Simulation summary

According to DFT (r2SCAN), monoclinic Y4GaN5 (C2/m, No. 12) has a calculated band gap of 1.03 eV. At the DFT (r2SCAN) level, rhombohedral CdLuAsS (R3m, No. 160) (same cell size and shape as CdInAsS) shows a calculated band gap of 1.33 eV. At the OFR2 level, trigonal Zr3Hf2AlC2 (P3m1, No. 156) shows a calculated band gap of 0.00 eV. At the rev-vdW-DF2 level, monoclinic TeS2 (tellurium disulfide) (C2, No. 5) (remark: doubtful: it relaxed to a cell whose proportions differ from the given one's by over 8%) shows a calculated band gap of 0.95 eV. According to GW (G0W0@r2SCAN), monoclinic InGa3As4 (Pm, No. 6) (same cell size and shape as InGa3P4) has a calculated band gap of 1.52 eV. Experimentally, In0.25Ga0.75As (alloy, F-43m) has a band gap of 1.18 eV (film, strained on GaAs, optical measurement). According to OFR2, tetragonal Ag2CuVTe4 (P-42m, No. 111) has a calculated band gap of 0.57 eV. At the HSEsol level, monoclinic Sn2S3Te (Pm, No. 6) shows a calculated band gap of 0.41 eV. According to DD-PBE0, ZnHgO2 (C2/c) (-3% biaxial strain in the (001) plane) has a calculated band gap of 2.22 eV. At the DFT-LDA level, trigonal Ge3S4Te2 (P-3m1, No. 164) shows a calculated band gap of 0.00 eV. At the AM05 level, tetragonal Ba2ZrHfO6 (P4/mmm, No. 123) shows a calculated band gap of 3.29 eV. At the TASK level, hexagonal Fr6Se2IBr (P-6m2, No. 187) shows a calculated band gap of 3.76 eV. At the hybrid DFT (HSE06) level, cubic HfAuIn (F-43m, No. 216) shows a calculated band gap of 0.61 eV.